First-principles data

compound, space group, functional, calculated band gap [eV]
BaCaPd4In2, P-6m2, r²SCAN, 0.0